TeSe2 [R-3m] by r2SCAN+rVV10 (remark: elastically unstable) => density 5.17 g/cm³
monoclinic Br7GaK4 [No. 5] by r2SCAN+rVV10 => distance to the next valence band 0.12 eV